First-principles data

r2SCAN meta-GGA gives a Ga atom (bonded to 4 O; 1.98 Å from the defect) at an O vacancy (charge 0; the missing O was bonded to 2 Ga and 1 Zn; nearest metals Ga at 1.4 Å, Zn at 1.8 Å, Ga at 2.0 Å, Zn at 3.1 Å and Zn at 3.2 Å) in gallium zinc oxide (amorphous, 1 Ga per 1 Zn) (remark: such values missed their lab check; a learned potential made the glass) a quadrupole coupling C_Q of ⁷¹Ga of 29.4 MHz and a field-gradient asymmetry η of 0.62.
r2SCAN meta-GGA predicts that a Ga atom (bonded to 4 O; 3.03 Å from the defect) at an O vacancy (charge 0; the missing O was bonded to 2 In and 1 Zn; nearest metals Zn at 1.3 Å, In at 2.1 Å, In at 2.2 Å, Ga at 2.9 Å and Ga at 3.0 Å) in amorphous indium gallium zinc oxide with an atomic ratio of In:Ga:Zn = 2:1:3 (remark: such values missed their lab check; a learned potential made the glass; the sign means little, as η is near 1) has a quadrupole coupling C_Q of ⁷¹Ga of 9.7 MHz and a field-gradient asymmetry η of 0.92.
r²SCAN with semicore states gives a Ga atom (bonded to 5 O at 1.82 to 2.15 Å) in amorphous-phase Ga₂O₃ (quenched, defect-free, sample ID 6) (remark: such values missed their lab check; a learned potential made the glass) a quadrupole coupling C_Q of ⁷¹Ga of -23.0 MHz.
r²SCAN with semicore states predicts that a Ga atom (bonded to 4 O at 1.84 to 1.92 Å) (the lower in coupling of 2 such) in amorphous indium gallium zinc oxide with an atomic ratio of In:Ga:Zn = 2:3:1 (quenched, defect-free, sample ID 7) (remark: such values missed their lab check; a learned potential made the glass) has a quadrupole coupling C_Q of ⁷¹Ga of -16.4 MHz.
r2SCAN meta-GGA predicts that a Ga atom (bonded to 5 O; to 4 O without the defect; 3.15 Å from the defect) at an O vacancy holding one H (charge +1; as H on metal; the missing O was bonded to 3 Ga; nearest metals Ga at 1.7 Å, Ga at 2.7 Å, Ga at 2.8 Å, Ga at 3.1 Å and Ga at 3.4 Å) in gallium zinc oxide (amorphous, 5 Ga per 1 Zn) (remark: such values missed their lab check; a learned potential made the glass) has a quadrupole coupling C_Q of ⁷¹Ga of -15.4 MHz and a field-gradient asymmetry η of 0.61.
LAK on r²SCAN geometries predicts that a Ga atom (bonded to 4 O; to 5 O without the defect; 2.24 Å from the defect) at an O vacancy holding one H (charge -1; as H on metal; the missing O was bonded to 3 Ga; nearest metals Ga at 1.9 Å, Ga at 2.1 Å, Ga at 2.2 Å, Ga at 3.2 Å and Ga at 3.3 Å) in amorphous In-Ga oxide (In:Ga = 1:5) (remark: such values missed their lab check; a learned potential made the glass; metals trap two of the electrons, and in HSE06 such forms are almost never as stable as charge +1) has a quadrupole coupling C_Q of ⁷¹Ga of 21.7 MHz.
r2SCAN meta-GGA predicts that a Ga atom (bonded to 4 O; 3.77 Å from the defect) at an O vacancy holding one H (charge -1; as H on metal; the missing O was bonded to 2 In and 1 Ga; nearest metals Zn at 1.6 Å, Ga at 1.7 Å, In at 2.3 Å, In at 2.5 Å and In at 3.7 Å) in amorphous indium gallium zinc oxide with an atomic ratio of In:Ga:Zn = 1:2:1 (remark: such values missed their lab check; a learned potential made the glass; metals trap two of the electrons, and in HSE06 such forms are almost never as stable as charge +1) has a quadrupole coupling C_Q of ⁷¹Ga of -14.1 MHz and a field-gradient asymmetry η of 0.69.
r2SCAN meta-GGA predicts that a Ga atom (bonded to 4 O; 3.82 Å from the defect) at interstitial H (charge -1; as a hydroxyl; nearest metals Zn at 2.4 Å, In at 2.5 Å, Zn at 2.7 Å, In at 2.9 Å and In at 3.0 Å) in amorphous In-Ga-Zn oxide (In:Ga:Zn = 2:1:2) (remark: such values missed their lab check; a learned potential made the glass; it may ionize in a larger cell; metals trap two of the electrons, and in HSE06 such forms are almost never as stable as charge +1) has a quadrupole coupling C_Q of ⁷¹Ga of 17.3 MHz and a field-gradient asymmetry η of 0.26.